Relaxed structures from a DFT study of CH3 adsorbed on Al/Co-terminated CoAl(110) precovered with 6.6 CO per nm²

They can include metastable forms and reference structures, such as a clean host or a free molecule. Learned potentials proposed many of the starting structures, and made any amorphous part.

A slab (Al32C7Co32H3O6), relaxed in rev-vdW-DF2 with the first 32 atoms held:
80
Lattice="9.8332 0 0 -3.2777 9.2708 0 0 0 22.5" pbc="T T F"
Al 0 0 6
Co 2.458 0 6
Al 4.917 0 6
Co 7.375 0 6
Co -0.819 2.318 6
Al 1.639 2.318 6
Co 4.097 2.318 6
Al 6.555 2.318 6
Al -1.639 4.635 6
Co 0.819 4.635 6
Al 3.278 4.635 6
Co 5.736 4.635 6
Co -2.458 6.953 6
Al 0 6.953 6
Co 2.458 6.953 6
Al 4.917 6.953 6
Co 0.819 1.159 8.007
Al 3.278 1.159 8.007
Co 5.736 1.159 8.007
Al 8.194 1.159 8.007
Al 0 3.477 8.007
Co 2.458 3.477 8.007
Al 4.917 3.477 8.007
Co 7.375 3.477 8.007
Co -0.819 5.794 8.007
Al 1.639 5.794 8.007
Co 4.097 5.794 8.007
Al 6.555 5.794 8.007
Al -1.639 8.112 8.007
Co 0.819 8.112 8.007
Al 3.278 8.112 8.007
Co 5.736 8.112 8.007
Al 4.901 0.011 9.999
Co 7.344 0.006 10.015
Co -0.81 2.303 10.019
Al 1.644 2.314 10.013
Co 4.097 2.33 10.03
Al 6.557 2.318 9.998
Al -1.622 4.624 9.999
Co 0.836 4.631 10.019
Co 5.758 4.626 10.013
Al 3.298 4.66 10.023
Co -2.442 6.935 10.013
Al 0 6.951 9.998
Co 2.441 6.981 10.015
Al 4.915 6.955 9.996
Al 6.539 9.244 10.023
Co -0.832 9.267 10.03
Al 8.199 1.122 12
Al 3.264 1.169 12.025
Co 5.727 1.174 12.05
Al 0.029 3.456 12.015
Al 4.93 3.517 12.037
Al 1.676 5.803 12
Al 6.608 5.758 12.033
Co 4.182 5.858 11.995
Co 5.706 8.013 11.995
Al -1.672 8.086 12.036
Co 0.801 8.116 12.049
Co 0.805 1.126 12.084
Co 7.408 3.447 12.051
Co 2.485 3.503 12.084
Co -0.779 5.771 12.051
Al 3.249 8.13 12.054
C 4.418 7.309 13.663
C 0.687 1 13.815
C 5.671 1.21 13.793
C 7.482 3.394 13.796
C 2.562 3.66 13.814
C -0.69 5.71 13.795
C 0.73 8.165 13.792
H 4.383 6.256 14.037
H 5.398 7.711 14.023
H 3.652 7.849 14.258
O 0.611 0.922 14.971
O 5.635 1.231 14.952
O 7.538 3.354 14.953
O 2.608 3.76 14.97
O -0.621 5.662 14.951
O 0.685 8.2 14.951

A slab (Al32C7Co32H3O6), relaxed in rev-vdW-DF2 with the first 32 atoms held:
80
Lattice="9.8332 0 0 -3.2777 9.2708 0 0 0 22.5" pbc="T T F"
Al 0 0 6
Co 2.458 0 6
Al 4.917 0 6
Co 7.375 0 6
Co -0.819 2.318 6
Al 1.639 2.318 6
Co 4.097 2.318 6
Al 6.555 2.318 6
Al -1.639 4.635 6
Co 0.819 4.635 6
Al 3.278 4.635 6
Co 5.736 4.635 6
Co -2.458 6.953 6
Al 0 6.953 6
Co 2.458 6.953 6
Al 4.917 6.953 6
Co 0.819 1.159 8.007
Al 3.278 1.159 8.007
Co 5.736 1.159 8.007
Al 8.194 1.159 8.007
Al 0 3.477 8.007
Co 2.458 3.477 8.007
Al 4.917 3.477 8.007
Co 7.375 3.477 8.007
Co -0.819 5.794 8.007
Al 1.639 5.794 8.007
Co 4.097 5.794 8.007
Al 6.555 5.794 8.007
Al -1.639 8.112 8.007
Co 0.819 8.112 8.007
Al 3.278 8.112 8.007
Co 5.736 8.112 8.007
Al 0.003 0.008 10.004
Co 2.46 0.014 10.02
Al 4.932 0.008 10.015
Al 1.638 2.333 9.999
Co 4.112 2.307 9.995
Al 6.553 2.3 10.015
Co 9.006 2.319 10.041
Al 3.262 4.631 9.999
Co 5.723 4.629 10.02
Al 8.184 4.639 9.999
Co 0.791 4.655 10.008
Al 4.909 6.947 10.004
Al -0.008 6.961 9.999
Co 2.454 6.96 10.04
Co 7.37 6.956 10.009
Co 4.123 9.252 10.023
Co 2.436 3.492 11.918
Al 3.281 1.195 12.032
Co 5.733 1.16 12.003
Al -0.016 3.499 12.045
Al 4.883 3.46 12.032
Co 7.337 3.494 12.045
Al 1.61 5.801 12.044
Al 6.533 5.796 12.004
Al -1.649 8.131 12.004
Co 0.789 8.14 12.044
Co 5.76 8.093 12.026
Al 8.161 1.149 12.078
Co 0.817 1.208 12.076
Co -0.844 5.81 12.059
Co 4.047 5.777 12.075
Al 3.274 8.146 12.077
C 6.603 0.543 13.832
C 1.007 1.379 13.796
C 7.169 3.476 13.774
C 3.933 5.531 13.792
C -0.865 5.823 13.806
C 5.874 8.003 13.757
C 0.749 8.303 13.775
H 7.566 0.923 14.236
H 3.289 8.779 14.236
H 5.824 1.094 14.379
O 1.113 1.476 14.948
O 7.041 3.466 14.929
O 3.865 5.391 14.944
O 5.949 7.943 14.915
O 0.715 8.423 14.93
O -0.875 5.828 14.965

A slab (Al32C7Co32H3O6), relaxed in rev-vdW-DF2 with the first 32 atoms held:
80
Lattice="9.8332 0 0 -3.2777 9.2708 0 0 0 22.5" pbc="T T F"
Al 0 0 6
Co 2.458 0 6
Al 4.917 0 6
Co 7.375 0 6
Co -0.819 2.318 6
Al 1.639 2.318 6
Co 4.097 2.318 6
Al 6.555 2.318 6
Al -1.639 4.635 6
Co 0.819 4.635 6
Al 3.278 4.635 6
Co 5.736 4.635 6
Co -2.458 6.953 6
Al 0 6.953 6
Co 2.458 6.953 6
Al 4.917 6.953 6
Co 0.819 1.159 8.007
Al 3.278 1.159 8.007
Co 5.736 1.159 8.007
Al 8.194 1.159 8.007
Al 0 3.477 8.007
Co 2.458 3.477 8.007
Al 4.917 3.477 8.007
Co 7.375 3.477 8.007
Co -0.819 5.794 8.007
Al 1.639 5.794 8.007
Co 4.097 5.794 8.007
Al 6.555 5.794 8.007
Al -1.639 8.112 8.007
Co 0.819 8.112 8.007
Al 3.278 8.112 8.007
Co 5.736 8.112 8.007
Co 2.459 -0.001 10.027
Al 4.917 0.003 10
Co -0.803 2.306 10.028
Al 1.651 2.316 10.018
Co 4.112 2.323 10.033
Al 6.573 2.323 10.014
Co 0.828 4.632 10.026
Al 3.285 4.643 9.986
Co 5.74 4.633 9.995
Al 8.195 4.617 10.013
Al 4.912 6.944 9.985
Co 7.375 6.937 10.033
Al -0.002 6.952 10
Co 2.432 6.972 9.99
Al -3.272 9.259 10.018
Co 4.104 9.264 10.026
Co 4.091 5.799 11.878
Co 5.779 1.135 12.048
Al 8.224 1.142 12.04
Al 3.302 1.17 12.031
Al 0.026 3.454 12.04
Co 7.4 3.46 11.998
Co -0.781 5.762 12.047
Al 1.665 5.811 12.021
Al -1.641 8.085 12.031
Al 3.271 8.083 12.021
Co 0.849 1.138 12.088
Co 2.524 3.516 12.076
Al 4.978 3.485 12.052
Al 6.569 5.734 12.052
Co 5.721 8.037 12.076
Co 0.806 8.122 12.062
C 0.878 1.117 13.833
C 5.939 1.167 13.777
C 2.651 3.796 13.784
C 6.448 4.133 13.806
C -0.757 5.6 13.777
C 5.498 7.824 13.784
C 0.737 8.171 13.807
H 5.481 3.761 14.209
H 6.48 5.17 14.207
H 7.222 3.584 14.364
O 6.061 1.186 14.933
O 2.735 3.957 14.933
O -0.733 5.481 14.932
O 5.373 7.692 14.933
O 0.9 1.1 14.992
O 0.68 8.212 14.964

A slab (Al32C7Co32H3O6), relaxed in rev-vdW-DF2 with the first 32 atoms held:
80
Lattice="9.8332 0 0 -3.2777 9.2708 0 0 0 22.5" pbc="T T F"
Al 0 0 6
Co 2.458 0 6
Al 4.917 0 6
Co 7.375 0 6
Co -0.819 2.318 6
Al 1.639 2.318 6
Co 4.097 2.318 6
Al 6.555 2.318 6
Al -1.639 4.635 6
Co 0.819 4.635 6
Al 3.278 4.635 6
Co 5.736 4.635 6
Co -2.458 6.953 6
Al 0 6.953 6
Co 2.458 6.953 6
Al 4.917 6.953 6
Co 0.819 1.159 8.007
Al 3.278 1.159 8.007
Co 5.736 1.159 8.007
Al 8.194 1.159 8.007
Al 0 3.477 8.007
Co 2.458 3.477 8.007
Al 4.917 3.477 8.007
Co 7.375 3.477 8.007
Co -0.819 5.794 8.007
Al 1.639 5.794 8.007
Co 4.097 5.794 8.007
Al 6.555 5.794 8.007
Al -1.639 8.112 8.007
Co 0.819 8.112 8.007
Al 3.278 8.112 8.007
Co 5.736 8.112 8.007
Al 0.011 0.01 9.991
Co 7.385 0.004 10.023
Al 1.637 2.32 10.008
Co 4.1 2.305 10.025
Al 6.554 2.32 10.008
Co 8.998 2.344 10.019
Co 0.786 4.643 10.016
Al 3.26 4.61 10.029
Co 5.725 4.632 10.028
Al 8.184 4.639 10.002
Co 2.472 6.945 10.015
Co -2.456 6.96 10.02
Al 0.007 6.953 9.993
Al 4.922 6.953 10.009
Co -0.785 9.254 10.001
Al 1.65 9.265 10.006
Co 0.833 1.134 11.898
Al 8.22 1.173 12.029
Co 2.413 3.394 12.027
Al 4.883 3.46 12.039
Co -0.83 5.808 12.027
Al 1.65 5.76 11.99
Al 6.547 5.804 12.016
Al -1.614 8.131 12.025
Al 3.313 8.104 12.019
Al 3.272 1.135 12.064
Co 5.753 1.147 12.06
Al 0.032 3.474 12.115
Co 7.379 3.485 12.069
Co 4.101 5.781 12.069
Co 0.863 8.079 12.057
Co 5.771 8.144 12.072
C 5.732 1.153 13.807
C 7.337 3.518 13.815
C 4.038 5.681 13.803
C -0.953 5.914 13.762
C 1.021 7.958 13.793
C 5.9 8.333 13.795
C 1.453 3.571 13.912
H 0.457 3.22 14.269
H 2.144 2.886 14.423
H 1.566 4.569 14.364
O -1.045 5.996 14.916
O 1.148 7.856 14.941
O 5.975 8.443 14.949
O 5.711 1.159 14.966
O 7.318 3.536 14.974
O 4 5.62 14.962

A slab (Al32C7Co32H3O6), relaxed in rev-vdW-DF2 with the first 32 atoms held:
80
Lattice="9.8332 0 0 -3.2777 9.2708 0 0 0 22.5" pbc="T T F"
Al 0 0 6
Co 2.458 0 6
Al 4.917 0 6
Co 7.375 0 6
Co -0.819 2.318 6
Al 1.639 2.318 6
Co 4.097 2.318 6
Al 6.555 2.318 6
Al -1.639 4.635 6
Co 0.819 4.635 6
Al 3.278 4.635 6
Co 5.736 4.635 6
Co -2.458 6.953 6
Al 0 6.953 6
Co 2.458 6.953 6
Al 4.917 6.953 6
Co 0.819 1.159 8.007
Al 3.278 1.159 8.007
Co 5.736 1.159 8.007
Al 8.194 1.159 8.007
Al 0 3.477 8.007
Co 2.458 3.477 8.007
Al 4.917 3.477 8.007
Co 7.375 3.477 8.007
Co -0.819 5.794 8.007
Al 1.639 5.794 8.007
Co 4.097 5.794 8.007
Al 6.555 5.794 8.007
Al -1.639 8.112 8.007
Co 0.819 8.112 8.007
Al 3.278 8.112 8.007
Co 5.736 8.112 8.007
Co 2.448 0.016 10.022
Al 4.92 0.018 10.016
Al 1.633 2.33 10.017
Co 4.093 2.33 10.025
Al 6.554 2.298 10.016
Co 9.009 2.309 10.038
Al -1.636 4.631 9.998
Co 0.817 4.647 10.03
Co 5.752 4.615 9.997
Al 3.276 4.652 10.001
Al 4.907 6.938 9.984
Co 7.374 6.947 10.01
Al -0.008 6.964 9.999
Co 2.432 6.984 10.011
Co 4.117 9.246 10.02
Al 6.55 9.268 10.006
Co 4.083 5.818 11.911
Al 3.262 1.2 12.036
Co 5.723 1.17 11.995
Al -0.01 3.483 12.035
Al 4.91 3.495 12.042
Co -0.82 5.802 12.048
Al 1.64 5.843 12.039
Al 6.546 5.775 12.004
Co 5.722 8.043 12.027
Al -1.667 8.116 12.008
Al 8.149 1.133 12.073
Co 0.786 1.164 12.074
Co 2.462 3.542 12.091
Co 7.358 3.485 12.054
Al 3.252 8.142 12.074
Co 0.768 8.16 12.055
C 5.644 7.708 13.726
C 6.597 0.561 13.825
C 0.799 1.119 13.816
C 7.242 3.464 13.79
C 2.589 3.77 13.811
C -0.796 5.812 13.793
C 0.707 8.363 13.781
H 7.576 0.901 14.227
H 3.243 8.8 14.228
H 5.843 1.142 14.376
O 7.153 3.448 14.947
O 5.613 7.519 14.874
O 0.659 8.513 14.932
O 0.798 1.094 14.976
O 2.657 3.904 14.962
O -0.772 5.814 14.952
